{"compound": "reaction Ta((CH3)3CN)(N(CH3)2)2(NH3)* → Ta((CH3)3CN)(N(CH3)2)2(NH2)* + H* on N-terminated ε-TaN(10-11)", "method": "harmonic transition-state theory on RPBE//rev-vdW-DF2", "log10 k_fwd (s⁻¹) at 200 °C": 4.3, "log10 k_fwd (s⁻¹) at 300 °C": 5.7, "log10 k_fwd (s⁻¹) at 400 °C": 6.8, "base-10 logarithm of the per-site reverse rate constant in s⁻¹ at 300 °C and unit coverages": 4.0}
{"compound": "gas-phase dissociative ionization e⁻ + NEt3 → NEt2 + C2H5⁺ + 2 e⁻", "system": "parent molecule: triethylamine", "method": "CCSD(T)//ωB97X-D3(BJ)", "0 K thermochemical limit for the reaction [eV]": 11.27}
{"compound": "ZnO (wurtzite), Mg content 66.7% of cation sites", "system": "(0001) film, biaxial strain ε = +1%, one quasi-random cation arrangement in a Mg32Zn16O48 cell", "method": "r2SCAN+rVV10", "cell volume per cation [Å^3]": 23.58, "axial ratio": 1.529, "ū (cell-averaged internal parameter)": 0.3947, "average in-plane normal stress, (σ1 + σ2)/2, tension positive [GPa]": 1.7}
{"compound": "one Ti atom on suspended single-layer 1H-MoS2 with two adjacent S2 double vacancies, each an empty column", "system": "at the site where it adsorbs", "method": "r2SCAN+rVV10", "remark": "this method missed its lab check", "normal distance to the central plane of the 2D layer [Å]": 1.74}